Calculated properties

otherwise unpassivated Si(001)-(2×1), reaction Al(CH3)2* → AlCH3* + CH3* (decomposition of an adsorbed fragment; the group's CH3 moves to a surface Si atom that is three or more bonds from its site, and its Al atom bonds to a surface Si atom that is two bonds from its site) at the two atoms of one dimer (Si-Al(CH3)2 and Si-CH3), surface supercell of 2.36 nm² by transition-state theory on RPBE//r²SCAN+rVV10 (remark: r2SCAN+rVV10 missed its lab check on barriers; a state with two lone dangling bonds may have a lower, spin-polarized form; the reference surface relaxed to a lower form) => log10 of the rate coefficient for crossing the barrier, in s⁻¹, at 400 °C 9.5, log10 of the rate coefficient for crossing the barrier, in s⁻¹, at 600 °C 10.1, log10 of the rate coefficient for crossing the barrier, in s⁻¹, at 800 °C 10.5, log10 of the rate coefficient for crossing the barrier, in s⁻¹, at 1000 °C 10.7
bare Si0.5Ge0.5(100), with buckled dimers (p(2×2)), etch step CH3Cl(g) → CH3 (on 1 Ge) + Cl (on 1 Si) (CH3Cl breaking its C-Cl bond), 1.22 nm² cell by r²SCAN+rVV10 (remark: not checked against measurements; one random arrangement of the alloy) => reaction barrier measured from the adsorbed initial state 0.20 eV, relative TS energy (separated reactants = 0) -0.45 eV, reverse barrier 2.36 eV, overall barrier height (largest energy of any state relative to any preceding state) 0.20 eV
hafnon (hafnium(IV) silicate), fluorine replacing oxygen neighboring phosphorus replacing silicon (F$_{O}$–P$_{Si}$), charge 0, atom: F with 2 Hf at 2.06 to 2.20 Å and 2 O at 2.38 to 2.46 Å, part of the defect by HSE06 ΔSCF on r²SCAN geometries (remark: such values missed their lab check, which had only other elements) => F 1s core-level binding energy shift relative to substitutional F on the O site in charge state +1 -3.26 eV
hexagonal gallium mononitride, iron replacing gallium neighboring sulfur replacing nitrogen (Fe$_{Ga}$–S$_{N}$), charge 0, spin 2, about Cs symmetry, nucleus: N with 4 Ga at 1.96 to 1.97 Å, 2.8 Å from the atom with the most spin by HSE06 => ¹⁴N A-tensor eigenvalue of smallest magnitude 2.67 MHz, ¹⁴N HFC principal value A$_{ii}$ (second largest in magnitude) 2.70 MHz, ¹⁴N hyperfine A-tensor eigenvalue with the largest absolute value 3.99 MHz, core-polarization contribution to the ¹⁴N isotropic hyperfine coupling constant -0.23 MHz
non-crystalline In–Ga–Zn oxide with [In]:[Ga]:[Zn] = 5:1:3, O atom (neighbours Ga at 1.87 Å (which has 4 O), Zn at 1.96 Å (4 O), Zn at 2.04 Å (5 O), Zn at 2.08 Å (4 O)), defect-free, melt-quenched sample 5, broadened by 1 eV, energy scale aligned to the experimental peak of ZnO by r²SCAN with a full core hole (remark: not checked against measurements; a learned potential made the glass) => O K-edge XAS peak cross-section (1st of 2 peaks) 1.66 Mb, absolute height of the 2nd of 2 peaks in the oxygen K-edge absorption spectrum 0.45 Mb
aqueous protolytic equilibrium [Ce(C$_6$H$_6$O$_7$)(H$_2$O)$_5$]²⁺ ⇄ [Ce(C$_6$H$_5$O$_7$)(H$_2$O)$_5$]⁺ + H⁺, ligand, in any protonation state: citrate by PBE0-D3(BJ)/SMD//B3LYP-D4 with no outer waters and a literature proton hydration energy (remark: the same calculation in ωB97M-V/SMD missed its lab check; the method's mean absolute error on like measurements is 4.1 log units) => acidity constant pK_a at 25 °C -0.3
amorphous Ga-Zn-O with Ga:Zn = 1:5, mean spectrum of 8 random O atoms, defect-free, melt-quenched sample 7, broadened by 1 eV, energy scale aligned to the experimental peak of ZnO by LAK with a full core hole on r²SCAN geometries (remark: such values missed their lab check; a learned potential made the glass) => O K-edge XANES onset energy at σ = 0.25 Mb 531.92 eV, center of gravity of the O K-edge absorption from 528 to 548 eV 538.64 eV, O K-edge XAS peak position (1st of 2 peaks) 534.4 eV, hν at the 2nd of 2 O K-edge absorption maxima 536.7 eV
gaseous MnCp(CO)(SMe2), name: carbonyl(cyclopentadienyl)(dimethyl sulfide)manganese by PBE0-D3(BJ)//ωB97X-D3(BJ) (remark: not checked against measurements) => vertical ionization potential 5.95 eV
non-crystalline In–Ga–Zn oxide with [In]:[Ga]:[Zn] = 1:4:1, O atom (bonded to 1 In, 1 Ga and 1 Zn; 3.88 Å from the defect) at an O vacancy holding one H (charge +1; as H on metal; the missing O was bonded to 2 Ga and 1 Zn; nearest metals Ga at 1.9 Å, Ga at 1.9 Å, Zn at 2.3 Å, Zn at 3.6 Å and Zn at 3.7 Å) by LAK on r²SCAN geometries (remark: such values missed their lab check; a learned potential made the glass) => ¹⁷O NMR quadrupolar coupling parameter C_Q 3.76 MHz
In2O3 (Ia-3) with I on 2.08% of the O sites (9.5×10²⁰ cm⁻³), periodic array of neutral dopants, at the undoped r2SCAN lattice, no spin-orbit coupling by TASK on r²SCAN geometries (remark: not checked against measurements) => Fermi level referenced to the CBM in the charged, jellium-compensated undoped cell with as many conduction electrons 1.119 eV
Al$_2$O$_3$/In$_{0.5}$Ga$_{0.5}$As(110) stack, added F atom (bonded to 1 Ga at 1.92 Å; 2.9 Å into the In0.5Ga0.5As from the interface) at an As dangling bond (backed by two Ga and one In) with added F (charge -2; 1.7 Å into the In0.5Ga0.5As from the interface) in a stack by HSE06 ΔSCF (remark: atoms' shifts narrowly missed their lab check; one small model of the interface; the alloy is an ordered stand-in; the passivant doesn't stay bonded at the defect; the defect has rebonded away from its first site) => F 1s line position on the binding-energy scale (In$_{0.5}$Ga$_{0.5}$As VBM at zero, calibrated to one measured line) 682.76 eV
hydroxylated m-HfO$_2$(-111) with 2.3 terminal and 2.3 bridging OH groups per nm², band of the Hf-O stretch of OH bonded to Hf (one mode per cell) at the reacting site before the step O-H* + TiCl4 → O-TiCl3* + HCl, simulation cell of 1.3 nm² by rev-vdW-DF2 (remark: such values missed their lab check in r2SCAN+rVV10; less sure, as it couples to atoms that were held) => harmonic frequency ω 517 cm⁻¹
non-crystalline In–Ga–Zn oxide with [In]:[Ga]:[Zn] = 2:1:3, O atom (bonded to 2 In and 1 Zn; 3.05 Å from the defect) at interstitial H (charge +1; as a hydroxyl; nearest metals Zn at 2.4 Å, In at 2.5 Å, Zn at 2.7 Å, In at 2.7 Å and Ga at 3.0 Å) by LAK on r²SCAN geometries (remark: such values missed their lab check; a learned potential made the glass; includes a lasting rearrangement of the glass) => ¹⁷O NMR quadrupolar coupling parameter C_Q 5.02 MHz
charge-compensated Mg-doped tetragonal Hf$_{0.75}$Zr$_{0.25}$O$_2$ (P42/nmc) with Mg on 6.25% of cation sites and vacancies on 3.12% of O sites, fully relaxed, single Hf$_{23}$Zr$_7$Mg$_2$O$_{62}$ SQS by r²SCAN+rVV10 (remark: not checked against measurements; the tetragonal cell is distorted, and is tetragonal only on average) => short lattice constant of the pseudocubic cell 5.067 Å, middle pseudocubic lattice parameter 5.068 Å, longest pseudocubic lattice parameter 5.141 Å
amorphous In-Zn-O with In:Zn = 2:1, In atom (bonded to 5 O; 3.86 Å from the defect) at an O vacancy (charge 0; the missing O was bonded to 1 In and 2 Zn; nearest metals Zn at 1.7 Å, In at 1.8 Å, Zn at 2.4 Å, In at 3.5 Å and In at 3.5 Å) by LAK on r²SCAN geometries (remark: such values missed their lab check, which had only other elements; a learned potential made the glass; includes a lasting rearrangement of the glass) => C_Q(¹¹⁵In) 302 MHz
normal-density amorphous SiO$_2$ generated by bond switching, one NO molecule, at one cell's bottleneck, in a ring of 9 Si and 9 O atoms, centred 2.1 Å from the nearest atom of the undisturbed glass, closest contact N to O 2.42 Å, at the transition state by r²SCAN+rVV10 (remark: the glass is a bond-switching model; the search can miss sites where the gas takes an electron or reacts) => net Bader charge on the molecule -0.04 e, fraction of the gas-phase spin moment remaining localized on the molecule 0.96, intramolecular bond distance 1.167 Å, maximum atomic displacement of the glass 0.47 Å, glass strain energy 0.42 eV
diffusion of the interstitial F along the Σ3 (112)[1-10] symmetric tilt grain boundary in CsCl-type NiAl by r²SCAN (remark: not checked against measurements) => migration energy along [1-10] 0.80 eV, migration energy along [11-1] 0.97 eV, excess migration barrier over bulk for the easiest direction 0.46 eV, migration barrier in the easiest direction minus the bulk's, plus the segregation energy -0.40 eV
gaseous La(NEtMe)2(OH), name: bis(ethylmethylamido)(hydroxo)lanthanum by ωB97M-V//ωB97X-D3(BJ) => La-centred 6s character of the orbital holding the additional electron in the structurally relaxed anion 44 %, La-centred 5d character of the orbital holding the additional electron in the structurally relaxed anion 20 %, excess-electron MO fraction outside the free atoms' occupied AO shells (optimized anion) 32 %, r.m.s. radius of the attached electron's orbital in the geometry-optimised anion 3.3 Å
an adlayer of atomic Si on Ir(100), 1.19 nm² cell by rev-vdW-DF2 (remark: at best metastable in rev-vdW-DF2) => Φ(θ = 13.4 nm⁻²) 4.71 eV, average net Bader charge on each adsorbate at 13.4 nm^-2 0.66 e
OH⁻-induced splitting of the Si–N bond of the water-solvated silicon nitride cluster Si(NH$_2$)(OH)$_2$-NH$_2$, 3 extra explicit H2O, [etchant] = 1 M, associative pathway by r²SCAN-D4/SMD//B3LYP-D4 (remark: this method missed its lab check) => relative Gibbs energy of intermediate 4 (adduct, 25 °C, separated reactants taken as zero) -2.0 kJ/mol, TS4 Gibbs energy ΔG referenced to the separate reactants at 25 °C (Si–N bond rupture) 0.3 kJ/mol
hexagonal La2O3 in P-3m1, Hf on La's site next to a vacancy of O, in its lowest form at each charge by HSE06 (remark: the supercell may bias an open shell's anisotropy; not checked against measurements) => ΔE$_f$ (q = +2, E$_F$ = E$_{VBM}$) at a hydrostatic volume change ΔV/V$_0$ = -1.5% -86 meV, ΔE$_f$ (q = +2, E$_F$ = E$_{VBM}$) at a hydrostatic volume change ΔV/V$_0$ = +1.5% 66 meV, change in defect formation energy at -2% biaxial strain in the (001) plane for charge state +2, with the Fermi level at the VBM -386 meV, strain-induced shift in formation energy for the lowest-energy defect orientation, uniaxial stress along [100], -1% strain, q = +2, E$_F$ = E$_{VBM}$ 21 meV, strain-induced shift in formation energy for the lowest-energy defect orientation, uniaxial stress along [100], +1% strain, q = +2, E$_F$ = E$_{VBM}$ 53 meV
Ag self-adatom on Ag(110) by transition-state theory on RPBE with r²SCAN+rVV10's prefactor (remark: the same calculation in r2SCAN+rVV10 missed its lab check on barriers) => rate constant k$_{hop}$(25 °C) per path, second easiest direction 1.1 s⁻¹, rate constant k$_{hop}$(100 °C) per path, second easiest direction 330 s⁻¹, rate constant k$_{hop}$(250 °C) per path, second easiest direction 230000 s⁻¹, rate constant k$_{hop}$(400 °C) per path, second easiest direction 8.4e+06 s⁻¹
protolytic elimination of HBr from TiH$_3$Br + H$_2$ to form TiH$_4$ in the gas phase by CCSD(T)//ωB97X-D3(BJ) (remark: the same calculation in ωB97M-V missed its lab check on transition metals' reaction enthalpies) => H(products) − H(reactants) at 298 K 209.9 kJ/mol
the reaction chd* → cyclo[CH2CHCHCHCHCH]* + H* on Mo(110) precovered with 2.3 (EtCp) per nm², 1.75 nm² cell, chd: 1,3-cyclohexadiene by optB88-vdW//rev-vdW-DF2 (remark: the same calculation in rev-vdW-DF2 missed its lab check on clean surfaces' barriers; any barrier to entering the layer is left out) => transition-state energy referenced to the vapour-phase reactant -0.72 eV